Calculated properties

* CdSiN₂ [I4̄2d, no. 122], +2.4% biaxial strain in the (001) plane: optB88-vdW energy relative to the unstrained cell 8.516 meV/atom, mean in-plane stress, positive in tension 4.581 GPa
* Hf₃Sn [Pm3̄m, no. 221]: rSCAN volume 21.5 Å³/atom
* Hf₃SnO₈ [P4̄3m, no. 215]: DFT-HSE06 calculated band gap 5.78 eV
* GeSi₃O₈ [P2/m, no. 10]: DFT-r2SCAN volume 8.2 Å³/atom